Simulation summary

- TiP-type HfP (P63/mmc): PBEsol+SOC phonon energy at 50% accumulation of the 77 K electrical resistivity 14 meV
- calcium ferrite-type CaAl<sub>2</sub>O<sub>4</sub> (Pnma, #62): DFT (r2SCAN) static dielectric constant κ 11